Computed values

We ran HSE06 on CdMgSi2As4 in No. 82 and found that its net magnetization is 0.0 μ_B/atom.
We ran r²SCAN+rVV10 on Sc2Cr2GeO11 in R-3 and found that its theoretical density is 2.99 g cm⁻³, its energy relative to competing phases is 83 meV/atom and its cohesive energy is 5.61 eV atom⁻¹.
When aluminum antimonate (AlSbO4) in No. 33 (gap: G0W0, wavelength: 589, thickness: 500) is calculated with r²SCAN+rVV10 with independent particles and G0W0's gap, where absorption reaches 1 per μm, the photon energy at α = 1 × 10⁴ cm⁻¹ is 4.94 eV.
When Cu2V2O7 in Cmcm is calculated with r²SCAN+U+rVV10, the theoretical density is 4.00 g cm⁻³ and the energy relative to competing phases is 54 meV/atom. Experiment gives Cu2V2O7 (β (ziesite), C2/c) a density of 3.869 g/cm³ (calculated from X-ray cell).
When B3AsO6 in No. 19 is calculated with r2SCAN, the theoretical density is 2.47 g cm⁻³ and the cohesive energy is 6.05 eV atom⁻¹.
We ran an optimally tuned hybrid (PBE-based) on NbKO2 in No. 187 and found that its optimally tuned short-range exact-exchange fraction is 9.5 % and its quadratic spread of the Wannier function used to tune the functional is 5.36 Å².
When Mn3In3HfSbO12 in R3 is calculated with r²SCAN+U, the computed VBM–CBM gap is 1.4 eV.
When Be3CdTe4(102) in No. 121 is calculated with r2SCAN, the ionisation energy is 5.5 eV.
When magnesium pyrosulfate (MgS2O7) in No. 1 is calculated with NEVPT2, the d–d excitation energy to the ³T_2(F) state of nickel(II) is 0.81 eV, the position of the ³A_2(³F) → ³T_1(³F) band of Ni²⁺ is 1.41 eV and the Ni²⁺ ³T_1(P) band position is 3.10 eV.
We ran r2SCAN on MoSiSb in No. 129 and found that its formation enthalpy is -0.1 eV atom⁻¹.
We ran r²SCAN+U on K18Ni10Sn11O40 in P1 and found that its computed VBM–CBM gap is 2.8 eV.
We ran r2SCAN on YHfN2 in P63/mmc and found that its theoretical density is 9.51 g cm⁻³, its cohesive energy is 6.88 eV atom⁻¹ and its N(E_F) is 0.353 per eV per atom.
When Bi2LuNa3Te6(10-1) in No. 12 is calculated with r²SCAN+rVV10, the γ_surf is 0.4 J/m².
When AlCuSiSe4 in No. 82 is calculated with r²SCAN+rVV10, the theoretical density is 4.52 g cm⁻³, the energy relative to competing phases is 1 meV/atom and the cohesive energy is 3.99 eV atom⁻¹. Experiment gives AlCuSiSe4 (tetragonal) a density of 4.23 g/cm³.
We ran r2SCAN on PbBaSe2 in No. 15 and found that its theoretical density is 6.11 g cm⁻³, its energy relative to competing phases is 11 meV/atom and its cohesive energy is 4.00 eV atom⁻¹.
We ran r2SCAN on Ti30N31 in No. 156 and found that its mean specific surface energy of the Wulff polyhedron is 0.45 J/m², its relative area of the most exposed facet family in the Wulff construction is 88 %, its flatness of the minimum-surface-energy crystal shape is 13.70, its elongation of the equilibrium crystal habit is 1 and its Wulff shape sphericity Ψ is 0.37.